Computed values

crystal	space group	system	method	result
cubic CuPt7	Fm-3m	under biaxial strain of +3% in the (001) plane, other dimensions fixed	r²SCAN	average nearest-neighbor distance 2.804 Å; shortest bond length from Cu to its first coordination sphere 2.804 Å; longest center-to-vertex distance in the Cu coordination polyhedron 2.845 Å
trigonal TiSTe	P3m1	-	LDA	density of states N(E) averaged over approximately E_F ± 0.2 eV 0.456 states/eV per atom
orthorhombic Ge7C	Pmm2	-	PET-OMat-S (machine-learned potential)	formation energy per atom 0.3 eV atom⁻¹
orthorhombic CoMn5	Amm2	-	LDA	density of states N(E) averaged over approximately E_F ± 0.2 eV 1.214 states/eV per atom